K2AlGaTe4 (I-42m) / DFT (PBEsol) / energy of formation: -0.71 eV/atom
MoWO4Cl4 (Pm) / SCAN+rVV10 / energy of formation: -1.71 eV/atom
PtNa2O2 (P-3m1, trigonal) / vdW-DF / energy of formation: -0.77 eV/atom
MoZr2HfN4 (Pmmm, orthorhombic) / HSE06 hybrid DFT (remark: doubtful: it includes the strain energy of another functional's geometry) / energy of formation: -1.48 eV/atom
CdKSbBrCl5 (P1, triclinic) / SG4 (remark: doubtful: it includes the strain energy of another functional's geometry) / energy of formation: -1.14 eV/atom
Ga4CdP4Se (R3m, rhombohedral) / BEEF-vdW / energy of formation: -0.42 eV/atom
Al2AuAgS4 (I-4, tetragonal) / PET-MAD-S 1.6 (machine-learned potential) / energy of formation: -0.83 eV/atom
CdCa3O4 (Pm-3m, cubic) / RPA@r2SCAN / energy of formation: -2.76 eV/atom
Mn3BeSe4 (R3m, rhombohedral) / DFT (PBEsol) (remark: not the ground state) / energy of formation: -0.27 eV/atom
ordered Sr0.5Ca0.5Br (R-3m, rhombohedral) / MACE-MPA-0 (machine-learned potential) / energy of formation: -1.49 eV/atom
Sr2Ca2Pb2P2BiSb (Cm) / PET-OMAD-S (machine-learned potential) / energy of formation: -0.69 eV/atom
ordered Cd0.5Zn0.5S0.5Se0.5 (Cm, monoclinic) / r2SCAN+D3(BJ)-ATM (remark: doubtful: it includes the strain energy of another functional's geometry) / energy of formation: -0.83 eV/atom
PbCdSTe (R3m) / PET-OMAD-S (machine-learned potential) / energy of formation: -0.35 eV/atom
NiCd5O6 (C2/m, monoclinic) / HSE06 hybrid DFT / energy of formation: -1.07 eV/atom
Ga3B2NAs4 (R3m, rhombohedral) / HSE06 hybrid DFT / energy of formation: -0.04 eV/atom
ordered Ga0.75Al0.25P0.25Sb0.75 (Cm, monoclinic) / r2SCAN+D4 / energy of formation: -0.26 eV/atom